Calculated properties

optB88-vdW//rev-vdW-DF2 predicts that the reaction CH3CH* → CH3* + CH* on Ru(10-15) (remark: the same calculation in rev-vdW-DF2 missed its lab check) has a forward barrier Ea,fwd, referenced to the adsorbed reactant of 0.96 eV.

RPBE//rev-vdW-DF2 gives the reaction Mo(CH2CHCH2)Cp(CO)2* → MoCp(CO)2* + CH2CHCH2* on Mo(110) precovered with 4.6 H per nm² (lateral cell area: 1.75 nm²) (remark: a bond is so stretched that an adsorbate may be little more than its pieces; an adsorbed state may be short-lived; only an estimate, as no saddle converged) a forward barrier Ea,fwd, referenced to the adsorbed reactant of 0.10 eV.

r2SCAN+rVV10//rev-vdW-DF2 predicts that dissociation of adsorbed SiH3OC(CF3)(CHC(CF3)(O)) into adsorbed SiH2OC(CF3)(CHC(CF3)(O)) and an adsorbed H atom on the (211) surface of Ir (remark: the same calculation in rev-vdW-DF2 missed its lab check; it probably has a faster way to split; the saddle is mainly another motion than the bond's breaking) has a forward barrier Ea,fwd, referenced to the adsorbed reactant of 0.04 eV and an apparent activation barrier, referenced to the gas-phase reactant of -3.24 eV.

rev-vdW-DF2 gives *CHC → *C2 + *H over Rh(211) (remark: this method missed its lab check) a forward barrier Ea,fwd, referenced to the adsorbed reactant of 1.05 eV.